Computed values

According to DFT-PBE, chalcopyrite CuGaTe2 (I-42d) (-0.8% biaxial strain in the (001) plane) has a volume of 28.0 Å³ per atom.
According to DFT-r2SCAN, LiGaC (No. 216) has a calculated minimum vertical band gap of 2.157 eV.